Calculated properties

r²SCAN predicts that a neutral Cs vacancy defect in β-BiCsS2 [P21/c, No. 14] (32-atom cell, chemical potentials of the pure elements) has a formation energy of 3.9 eV.
LDA predicts that a neutral Si-on-Se antisite (site 2 of 2) in tetragonal Y4SiSe3 [I4/mmm, No. 139] (32-atom cell, chemical potentials of the pure elements) (remark: doubtful: it includes the strain energy of another functional's geometry) has a formation energy of 2.0 eV.
r2SCAN+SOC predicts that a neutral P-on-Cu antisite (4-fold site) in triclinic Cu2Zr2P3 [P-1, No. 2] (28-atom cell, chemical potentials of the pure elements) (remark: doubtful: it includes the strain energy of another functional's geometry) has a formation energy of 2.2 eV.
GGA-PBEsol predicts that a neutral W vacancy defect in tetragonal NiIr9W2 [P4/mmm, No. 123] (48-atom cell, chemical potentials of the pure elements) has a formation energy of 3.4 eV.
PET-OMAD-S (machine-learned potential) predicts that a neutral H interstitial in MgO [Ibam] (48-atom cell, Mg-rich) has a formation energy of 1.7 eV.
r²SCAN predicts that a neutral N vacancy defect in orthorhombic Zr3N2 [Immm, No. 71] (35-atom simulation cell, Zr-rich chemical potentials) has a formation energy of 0.1 eV.
LDA gives a neutral K-on-Cs antisite in rhombohedral CdK2Cs2P2 [R-3m, No. 166] (49-atom cell, chemical potentials of the pure elements) (remark: doubtful: it includes the strain energy of another functional's geometry) a formation energy of 0.3 eV.
r²SCAN gives a neutral Zn vacancy (next to 4 Ag, 3 Al and 5 Zn) in Ag2Zn3Al2 [C2/m] (28-atom cell, from the pure elements) a formation energy of 0.4 eV.
r2SCAN+D3(BJ) gives a neutral Bi interstitial in AgBiW2O8 [C2/m] (24-atom cell, from the pure elements) (remark: doubtful: it includes the strain energy of another functional's geometry) a formation energy of 3.4 eV.
GGA-PBEsol predicts that a neutral W-on-Hf antisite in trigonal WHfN [P3m1, No. 156] (27-atom cell, chemical potentials of the pure elements) has a formation energy of 2.3 eV.
PET-MAD-S 1.6 (machine-learned potential) gives a neutral Ta self-interstitial in trigonal NbTaC2 [P31m, No. 157] (36-atom cell, chemical potentials of the pure elements) a formation energy of 2.7 eV.
HSE predicts that a neutral Ti vacancy defect (site 2 of 3) in rhombohedral Pt3Ti4 [R-3, No. 148] (28-atom simulation cell, Ti-rich chemical potentials) (remark: doubtful: it includes the strain energy of another functional's geometry) has a formation energy of 1.6 eV.
r2SCAN+D4 predicts that a neutral Hg vacancy defect in tetragonal HgCu2O4 [I41/amd, No. 141] (28-atom cell, chemical potentials of the pure elements) has a formation energy of 3.5 eV.
PET-OMat-S (machine-learned potential) predicts that a neutral Cu-on-Ag antisite in rhombohedral CuAg6 [R-3, No. 148] (28-atom simulation cell, Cu-rich chemical potentials) has a formation energy of 0.3 eV.
GGA-PBEsol gives neutral interstitial H in monoclinic Ge8S3Te5 [Pm, No. 6] (32-atom cell, chemical potentials of the pure elements) a formation energy of 1.0 eV.
r²SCAN gives a neutral Pd-on-Hf antisite in cubic PdFe4Hf [F-43m, No. 216] (24-atom cell, chemical potentials of the pure elements) a formation energy of 1.3 eV.